Calculated properties

With DFT-r2SCAN, we obtain for W diffusion along the (11-23)[1-100] symmetric tilt grain boundary in hcp Ru (remark: this method missed its lab check) a migration barrier of the W_Ru–V_Ru complex in the [11̄00] direction of 1.35 eV, a migration barrier of the W_Ru–V_Ru complex in the [112̄2̄] direction of 1.35 eV and an Em(W_i) along [11̄00], interstitial or interstitialcy of 1.01 eV.
Calculations on W diffusion along the coincidence interface of Ru(0001) with N-terminated wurtzite AlN(000-1) (matched at 4:3 surface cells, rotated by 30°, AlN strained by 0.5% and 0.5%) with RPBE (remark: the same calculation in r2SCAN missed its lab check; an idealized interface) yield a migration barrier of the W_Ru–V_Ru complex in the [21̄1̄0] direction of 2.04 eV and a migration barrier of the W_Ru–V_Ru complex in the [011̄0] direction of 2.04 eV.